Computed values

Ba1 Sb4 Sr1 (space group Pm) was studied in HSE06, where its computed band gap equals 0.00 eV.
Br2 Hf1 I4 Rb2 (space group I4/mmm) was studied in HSE06, where its computed band gap equals 3.06 eV.